{"compound": "KNaCdSnS4", "space_group": "No. 82", "system": "+1.5% shear strain between [100] and [001]", "method": "r²SCAN", "average electron effective mass [mₑ]": 0.32}